Simulation summary

1. SnSi5 (I-4m2, tetragonal): DFT-PBE atomic volume 23 Å³/atom
2. NbWCN (Pmm2, orthorhombic), (010) in-plane biaxial strain of -3%: rev-vdW-DF2 atomic volume 10 Å³/atom
3. WSO6 (I4/mmm, tetragonal), at 7.5 GPa: DFT-PBEsol lattice constant a 4.913 Å, length of lattice vector c 14.08 Å, density 6.096 g cm⁻³, mean nearest-neighbour distance 1.656 Å, ⟨d⟩ from the S site to its 6 NNs 1.623 Å
4. S (Cmmm): DFT-r2SCAN DOS near EF (about ±0.2 eV) 0.431 states/eV per atom, mean magnitude of the group velocity on the Fermi surface 15.34 10⁵ m/s
5. BaSrTi2O6 (P4/mmm), -1.5% biaxial strain in the (110) plane: DFT-r2SCAN atomic volume 12 Å³/atom
6. MnZnP4 (P21/c, monoclinic): DFT-PBE atomic volume 20 Å³/atom
7. ScNbO4 (P-4m2, tetragonal), at 20 GPa: BLYP atomic volume 10 Å³/atom
8. PtPd3Ge2Si2 (Pm, monoclinic), +2.25% shear deformation between [010] and [001]: DFT-r2SCAN DOS near EF (about ±0.2 eV) 0.235 states/eV per atom, strain energy 1.927 meV per atom, σ_shear 1.719 GPa
9. Fe3Ni5Zn2 (P4/mmm, tetragonal), (001) in-plane biaxial strain of +0.75%: PET-OMat-S (machine-learned potential) atomic volume 12 Å³/atom
10. NaLaHfSnO6 (I-4, tetragonal), +0.8% uniaxial deformation along [110]: DFT-PBEsol directional harmonic mean hole mass ⟨1/mh*⟩⁻¹ 1.772 m_e, strain energy 0.544 meV per atom, axial stress under uniaxial loading (tensile positive) 1.877 GPa
11. YBaCuFeO5 (P4mm), +2.4% biaxial strain in the (001) plane, other dimensions held: CHGNet 0.3.0 (machine-learned potential) strain energy 14.34 meV per atom, mean in-plane stress σ∥ (positive = tensile) 6.584 GPa
12. ordered PtGe0.5Si0.5 (P21/m, monoclinic): SevenNet-0 (machine-learned potential) atomic volume 16 Å³/atom
13. NbW3 (Cmmm, orthorhombic): WC DOS near EF (about ±0.2 eV) 0.396 states/eV per atom, mean magnitude of the group velocity on the Fermi surface 7.425 10⁵ m/s
14. ordered PbS0.5Se0.5 (Amm2, orthorhombic): rVV10 directional harmonic mean hole mass ⟨1/mh*⟩⁻¹ 0.228 m_e
15. ordered PbZnTe0.5Se1.5 (Fmm2, orthorhombic): DFT (LDA) (remark: without LO-TO splitting) highest phonon wavenumber at q = 0 (without LO–TO splitting) 226 cm-1
16. BAl4As3Sb2 (R3m, rhombohedral): PET-OMat-S (machine-learned potential) shear modulus (VRH average) 30.56 GPa, VRH-averaged elastic modulus E 78.38 GPa, elastic modulus C11 94.86 GPa, elastic modulus C12 38.11 GPa, elastic modulus C13 35.91 GPa, elastic modulus C33 136.7 GPa